Computed values

Compound & Case & Method & Remark & Result \\
\hline
amorphous SiO₂ with a surface OH density of 4.1 nm⁻² & Cl atom (in a molecule with no bond to the surface; bonded to Si; one of 6 alike) of intact adsorbed Si2Cl6, areal coverage of 0.69 per square nanometer & r²SCAN on r²SCAN+rVV10 geometries & one small patch, and a learned potential made the glass; the surface is metastable, as it has a lower form & Bader charge on Cl in the ground state -0.72 e; QTAIM charge of Cl in the presence of the core hole, including the hole's charge 0.02 e; Bader electron gain ΔN of the adsorbate in response to core ionization (overestimates the transferred charge) 0.04; full span of initial-state Cl 2p3/2 XPS shifts within the set of like atoms (highest − lowest) 0.46 eV \\
Al₂O₃(0001) (α phase, clean surface) & Cl atom (bonded to Si, and to Al of the surface) of intact adsorbed SiHCl3, areal coverage of 0.73 per square nanometer & r²SCAN on r²SCAN+rVV10 geometries & at best metastable, as a reacted form is lower; a bond of the surface opens & Bader charge on Cl in the ground state -0.77 e; QTAIM charge of Cl in the presence of the core hole, including the hole's charge -0.02 e; Bader electron gain ΔN of the adsorbate in response to core ionization (overestimates the transferred charge) 0.15 \\
bare Si(100) in the p(2×2) buckled-dimer reconstruction & Cl atom (bonded to S, and to Si of the surface; one of 2 alike) of intact adsorbed SOCl2, areal coverage of 0.85 per square nanometer & r²SCAN on r²SCAN+rVV10 geometries & at best metastable, as a reacted form is lower; a bond of the surface opens; less sure, as electrons probably drifted into a level that the hole pulls down & QTAIM charge of Cl in the presence of the core hole, including the hole's charge -0.01 e; Bader electron gain ΔN of the adsorbate in response to core ionization (overestimates the transferred charge) 0.40 \\
uncovered (111) face of iridium & Cl atom (bonded to 3 Ir of the surface) of reacted SnCl4 (split into Cl3Sn (on Ir) and Cl (on Ir)), areal coverage of 0.98 per square nanometer & r²SCAN on r²SCAN+rVV10 geometries & other products may be lower & Bader charge on Cl in the ground state -0.36 e; QTAIM charge of Cl in the presence of the core hole, including the hole's charge 0.01 e; Bader electron gain ΔN of the adsorbate in response to core ionization (overestimates the transferred charge) 0.69 \\